Compound  Symmetry  Functional  Result
CsYbCl3  Pm-3m  HSE06  calculated smallest direct band-gap energy E_g,dir 3.10 eV; calculated E_gap with SO coupling 2.46 eV; calculated minimum vertical band gap in the presence of SOC 2.46 eV
orthorhombic PtGe2  Pnnm, orthorhombic  r2SCAN  ω_p 4.34 eV; rms band velocity at the Fermi level 6.16 ×10⁵ m/s; electrical resistivity times electron MFP 17.1 ×10⁻¹⁶ Ω m²; minimum plasma frequency 3.87 eV; largest principal plasma frequency 5.14 eV; ρ × λ (best axis) 13.7 ×10⁻¹⁶ Ω m²